CCSD(T)//ωB97X-D3(BJ) run on Cl⁻ production by DEA to gas-phase Ti(GeH3)Cl3 with Ti(GeH3)Cl2 as the neutral fragment (remark: not checked against measurements; some of this molecule's thresholds have a large triples correction) finished: thermochemical threshold energy at 0 K = 0.87 eV
r²SCAN-D4//ωB97X-D3(BJ) run on gas-phase dissociative electron attachment e⁻ + MnCp(CO)2(PF3) → MnCp(CO)2⁻ + PF3 (remark: not checked against measurements; the double hybrid and the other functionals disagree) finished: thermochemical threshold energy at 0 K = 0.67 eV
CCSD(T)//ωB97X-D3(BJ) run on ligand-cation channel of electron-impact ionization of Mg(OH)(acac) vapor, giving rearranged acac⁺, neutral Mg(OH) and 2 e⁻, acac: acetylacetonato (remark: not checked against measurements) finished: thermochemical threshold energy at 0 K = 13.59 eV
B2GP-PLYP-D3(BJ)//ωB97X-D3(BJ) run on gas-phase dissociative electron attachment e⁻ + PH(NEtMe)2 → PH(NEtMe)⁻ + NEtMe (remark: not checked against measurements) finished: thermochemical threshold energy at 0 K = 2.15 eV
B2GP-PLYP-D3(BJ)//ωB97X-D3(BJ) run on gas-phase dissociative ionization e⁻ + VPhCl3 → VPhCl2 + Cl⁺ + 2 e⁻ (remark: not checked against measurements) finished: thermochemical threshold energy at 0 K = 16.55 eV
CCSD(T)//ωB97X-D3(BJ) run on gas-phase dissociative ionization e⁻ + ScPhCl2 → ScCl2⁺ + Ph + 2 e⁻ (remark: not checked against measurements) finished: thermochemical threshold energy at 0 K = 10.81 eV
r²SCAN-D4//ωB97X-D3(BJ) run on gas-phase dissociative electron attachment e⁻ + Pt(MeCp)HMe2 → Pt(MeCp)HMe⁻ + CH3 (remark: not checked against measurements) finished: thermochemical threshold energy at 0 K = 0.67 eV
B2GP-PLYP-D3(BJ)//ωB97X-D3(BJ) run on gas-phase ion-pair formation e⁻ + TiCl(NMe2) → TiCl⁻ + NMe2⁺ (rearranged) + e⁻ (remark: not checked against measurements) finished: thermochemical threshold energy at 0 K = 8.23 eV
ωB97M-V//ωB97X-D3(BJ) run on gas-phase dissociative ionization e⁻ + Cu(nacnac)(PF3) → Cu(PF3) + nacnac⁺ (rearranged) + 2 e⁻, nacnac: N,N'-dimethyl-2,4-pentanediiminato (remark: not checked against measurements) finished: thermochemical threshold energy at 0 K = 8.83 eV
r²SCAN-D4//ωB97X-D3(BJ) run on the gas-phase ion-pair formation e⁻ + Me2NNH2 → NMe2⁺ (rearranged) + NH2⁻ + e⁻, parent molecule: 1,1-dimethylhydrazine (remark: not checked against measurements) finished: thermochemical threshold energy at 0 K = 7.70 eV
B2GP-PLYP-D3(BJ)//ωB97X-D3(BJ) run on gas-phase ion-pair formation e⁻ + Sn(dmae)2 → Sn(dmae)⁺ + dmae⁻ + e⁻, dmae: 2-dimethylaminoethoxo (remark: not checked against measurements) finished: thermochemical threshold energy at 0 K = 7.70 eV
CCSD(T)//ωB97X-D3(BJ) run on the gas-phase ion-pair formation e⁻ + SnMe3(NSi2H6) → SnMe3⁺ + NSi2H6⁻ + e⁻ (remark: not checked against measurements) finished: thermochemical threshold energy at 0 K = 7.23 eV
B2GP-PLYP-D3(BJ)//ωB97X-D3(BJ) run on gas-phase dissociative electron attachment e⁻ + WCl4(OiPr)2 → WCl3(OiPr)2⁻ + Cl (remark: not checked against measurements) finished: thermochemical threshold energy at 0 K = 0.72 eV
CCSD(T)//ωB97X-D3(BJ) run on gas-phase dissociative electron attachment e⁻ + YCl2(OSiMe3) → YCl(OSiMe3) + Cl⁻ (remark: not checked against measurements) finished: thermochemical threshold energy at 0 K = 1.78 eV
CCSD(T)//ωB97X-D3(BJ) run on the gas-phase dissociative ionization e⁻ + HfCl4(PH3) → HfCl4⁺ + PH3 + 2 e⁻ (remark: not checked against measurements) finished: thermochemical threshold energy at 0 K = 11.90 eV
CCSD(T)//ωB97X-D3(BJ) run on the gas-phase dissociative ionization e⁻ + ZrF2(NMe2) → ZrF2 + NMe2⁺ (rearranged) + 2 e⁻ (remark: not checked against measurements; a ground state's spin is unsure) finished: thermochemical threshold energy at 0 K = 10.00 eV
B2GP-PLYP-D3(BJ)//ωB97X-D3(BJ) run on neutral-acac loss channel Pd(NH2)(acac) + e⁻ → Pd(NH2)⁻ + acac for the isolated molecule, acac: acetylacetonato (remark: not checked against measurements) finished: thermochemical threshold energy at 0 K = 1.68 eV
ωB97M-V//ωB97X-D3(BJ) run on gas-phase dissociative electron attachment e⁻ + TiPh(OMe)3 → TiPh(OMe)2 + OCH3⁻ (remark: not checked against measurements) finished: thermochemical threshold energy at 0 K = 2.65 eV
B2GP-PLYP-D3(BJ)//ωB97X-D3(BJ) run on gas-phase dissociative electron attachment e⁻ + Si(OMe)3(dmae) → Si(OMe)2(dmae) + OCH3⁻, dmae: 2-dimethylaminoethoxo (remark: not checked against measurements) finished: thermochemical threshold energy at 0 K = 3.65 eV
B2GP-PLYP-D3(BJ)//ωB97X-D3(BJ) run on gas-phase dissociative electron attachment e⁻ + VPhCl3 → VPhCl2 + Cl⁻ (remark: not checked against measurements) finished: thermochemical threshold energy at 0 K = 0.15 eV
B2GP-PLYP-D3(BJ)//ωB97X-D3(BJ) run on gas-phase dissociative ionization e⁻ + TeCl(OSiMe3) → TeCl + OSiMe3⁺ (rearranged) + 2 e⁻ (remark: not checked against measurements) finished: thermochemical threshold energy at 0 K = 8.82 eV
PBE0-D3(BJ)//ωB97X-D3(BJ) run on the gas-phase dissociative ionization e⁻ + Ti(OMe)4(OMe2) → Ti(OMe)3(OMe2)⁺ + OCH3 + 2 e⁻ (remark: not checked against measurements) finished: thermochemical threshold energy at 0 K = 8.64 eV
B2GP-PLYP-D3(BJ)//ωB97X-D3(BJ) run on the gas-phase dissociative electron attachment e⁻ + Nb(tBu)F4 → NbF4⁻ + tBu (remark: not checked against measurements) finished: thermochemical threshold energy at 0 K = 0.52 eV
B2GP-PLYP-D3(BJ)//ωB97X-D3(BJ) run on the gas-phase dissociative electron attachment e⁻ + MgPh2 → MgPh + Ph⁻ (remark: not checked against measurements) finished: thermochemical threshold energy at 0 K = 2.03 eV